Simulation summary

## LuTeF (#194)
r2SCAN+rVV10 results
total magnetic moment per atom: 0.00 μB per atom

## AgK (#221)
DFT (r2SCAN) results
total magnetic moment per atom: 0.00 μB per atom

## Be3FeMn2 (#8)
DFT (r2SCAN) results
density ρ: 5.21 g cm⁻³
E_coh per atom: 3.80 eV atom⁻¹
total density of states (TDOS) at E_F: 0.439 per eV per atom

## CaLiNa7As (#129)
DFT (PBE) results
average volume per atom: 32.3 A^3/atom

## Ni9Co3Mn2P7 (#174)
DFT (r2SCAN) results
density ρ: 7.19 g cm⁻³
energy relative to the most stable decomposition products: 29 meV atom⁻¹
E_coh per atom: 4.63 eV atom⁻¹
total density of states (TDOS) at E_F: 0.58 per eV per atom

## BaLu2NiO5 (Immm)
r2SCAN+U results
total magnetic moment per atom: 0.00 μB per atom

## AlMgRbF6 (#74)
DFT (r2SCAN) results
shear modulus G: 41 GPa
elastic modulus: 102 GPa

## Ga3Ir2Li6 (#166)
DFT (r2SCAN) results
average volume per atom: 13.7 A^3/atom